Simulation summary

Compound; Space group; Case; Method; Remark; Result
S diffusion along the coincidence interface of Cu(111) with Ta-terminated WC-type TaN(0001); -; near-coincidence 4:3 cell, rotated through 30°, TaN layer under -0.6% and -0.6% in-plane strain; DFT (r2SCAN); "this method missed its lab check; an idealized interface"; segregation energy from its most stable site in bulk Cu (negative if bound) -1.04 eV
amorphous sp²-bonded BN; -; reaction B-N + H2S → B-SH + H-N of one molecule with one B-N bond, at one 1.46 Å bond picked as typical, with the attacked B bonded to 3 N, and the leaving N to 3 B at angles of 121° and 129° to the bond; r2SCAN+rVV10; "this method missed its lab check on reaction energies; the glass is a bond-switching model"; "free energy of reaction (each gas at 1 bar, 25 °C) 1.03 eV; free energy of reaction (each gas at 1 bar, 400 °C) 1.67 eV; free energy of reaction (each gas at 1 bar, 900 °C) 2.49 eV"
gaseous SbH2(NiPr2); -; name: (diisopropylamido)dihydridoantimony; B2GP-PLYP-D3(BJ)//ωB97X-D3(BJ); not checked against measurements; vertical ionization energy 7.70 eV
atomic I adsorbed on Ru(0001) precovered with 0.6 cymene per nm²; -; 1.59 nm² cell, cymene: p-cymene; rev-vdW-DF2; "this method missed its lab check on clean surfaces; the clean surface's cell may differ in width"; change in adsorption energy from the clean surface (positive if weaker) 0.11 eV
amorphous Ga-Zn oxide (Ga:Zn = 2:1); -; "Zn atom (bonded to 4 O; 3.72 Å from the defect) at an O vacancy (charge +2; the missing O was bonded to 3 Ga; nearest metals Ga at 2.7 Å, Ga at 2.7 Å, Ga at 3.3 Å, Zn at 3.3 Å and Ga at 3.3 Å)"; DFT (r2SCAN); "not checked against measurements; a learned potential made the glass; without the cell's charged background, about 0.2 eV higher per unit of positive charge; with the core hole its sign may differ"; "initial-state Zn 1s binding-energy shift (relative to its element's mean in the defect-free film) -0.41 eV; initial-state Zn 1s binding-energy shift (relative to the same atom without the defect) -0.14 eV"
TiSi2; Cmcm; vacancy-assisted cadmium migration, substituting for Si, with an Si vacancy partner, cell setting a < c < b; optB86b-vdW on r2SCAN geometries; "not checked against measurements; activation energies built on it missed their lab check"; "migration barrier (along [100]) 0.62 eV; upper bound on the migration barrier (within the (010) plane) 0.65 eV; upper bound on the migration barrier (in all three dimensions) 2.11 eV; top of the highest hop in which the guest moves (above the lowest guest-vacancy pair) 0.32 eV"
the gas-phase protolysis InHCl2 + H2 → InH2Cl + HCl; -; -; ωB97X-D3(BJ); -; "In-Cl distance (reacting bond in the first reactant) 2.30 Å; In-Cl Mayer bond order (reacting bond in the first reactant) 1.02; Hirshfeld charge on the In in the first reactant 0.62 e; H-H distance (reacting bond in the second reactant) 0.76 Å; H-H Mayer bond order (reacting bond in the second reactant) 1.00"
amorphous phase of AlN; -; reaction Al-N + H2S → Al-SH + H-N of one molecule with one Al-N bond, one scissile bond of 1.84 Å picked for a low-energy TS, attacked Al centre bearing 4 N, departing N bearing 4 Al at 87°, 119° and 125° to the scissile bond; r2SCAN+rVV10; "not checked against measurements; a learned potential made the glass; other bonds change too; the search is unsure in glasses with a metal"; energy of the molecule beside the bond before it reacts (relative to the free gas and the empty glass) 1.28 eV
FeAl; Pm-3m; in tension along [111], other stresses relaxed; DFT (r2SCAN); "a lower, probably false magnetic state was set aside; run without spin, though a magnetic state lies lower at the highest stress"; transverse strain (perpendicular to the load and to [1-10], at 15% tensile strain) -2.8 %
initially bare monoclinic ZrO2(-111), then modified (O replaced by 2 Cl: 3.0 per nm²); -; recoil ejection of Zr from the surface, kick along the outward normal to the Zr atom, which has 4 Zr-O and 2 Zr-Cl bonds to the surface and lies 2.35 Å below the highest atom, 1.33 nm² cell at 0 K; r2SCAN molecular dynamics; "not checked against measurements; may be off, as the trajectory didn't conserve energy well; the free atom's calculated spin isn't the real one's; it probably has to squeeze past another atom"; threshold recoil energy (at which the Zr leaves as ZrCl2O) 20.2 eV
Ge(100)-p(2×2) + 1.6 S/nm², adsorbed on the bare buckled-dimer surface; -; reaction H2S(g) → S(surface) + H2(g), 1.28 nm² supercell; r2SCAN+rVV10; "this method missed its lab check on metals; a rebuilt layer, which a real surface needn't reach"; mean reaction energy (from zero up to this coverage) -0.92 eV
the reaction cyclo[CH(SiCl2)CHCHCHCH]* → cyclo[CH(SiCl)CHCHCHCH]* + Cl* on Sc/Si-terminated ScSi(010) (axes c < a < b); -; -; harmonic transition-state theory on optB88-vdW//rev-vdW-DF2; "the same calculation in rev-vdW-DF2 missed its lab check on barriers; the saddle is mainly another motion than the bond's breaking; further bonds break past the saddle"; log10 of the backward rate constant in s⁻¹ (300 °C, per site at unit coverages) 5.5